According to r2SCAN, an O atom (bonded to 1 In and 2 Ga; to 1 In, 2 Ga and 1 Zn without the defect; 2.96 Å from the defect) at an O vacancy (charge 0; the missing O was bonded to 1 In, 1 Ga and 1 Zn; nearest metals Zn at 1.7 Å, Ga at 1.7 Å, In at 2.5 Å, Ga at 2.6 Å and In at 2.9 Å) in a-InGaZnO$_{4}$ (remark: such values missed their lab check; a learned potential made the glass; includes a lasting rearrangement of the glass) has a NQCC C_Q for ¹⁷O of 3.81 MHz and an EFG asymmetry parameter η of 0.65.